| formula | symmetry | theory | calculated band gap [eV] |
|---|---|---|---|
| Mo1 P3 S2 | P2/m | r2SCAN+rVV10 | 0.54 |
| Br1 Se2 Tl1 W1 | Pca21 | HSE06 | 1.86 |